First-principles data

| Formula | Space group | Case | Method | Work function φ [eV] |
|---|---|---|---|---|
| SrCa2Zn2 | Cmmm | (100) surface, 8.8 Å film | SCAN+rVV10 | 2.9 |
| (311) L12 Ni3In surface | - | 4.4 Å film | DFT (PBEsol) | 4.5 |
| (001) CaLa4N4 surface | I4/m, No. 87 | 5.3 Å film | SG4 | 2.2 |
| Pd2Te | - | (001) film, about 12 Å thick, with Pt for the outermost Pd | DFT (PBEsol) | 5.0 |
| (010) TaIr2 surface | Cmmm, No. 65 | 6.0 Å film | SCAN+rVV10 | 5.2 |
| (11-20) Ti2ZrMoC4 surface | R3m, No. 160 | 7.8 Å film | r2SCAN+D3(BJ) | 3.7 |
| (110) RuPtNi2Al2 surface | P4mm, No. 99 | 7.9 Å film | r2SCAN+rVV10 | 5.0 |
| La3Pd3Ge | Imm2 | (010) surface, 10.8 Å film | SOGGA | 3.2 |